DFT results

evGW0@r2SCAN predicts that two-layer pseudowollastonite (CaSiO<sub>3</sub>) has a calculated band gap of 7.6 eV.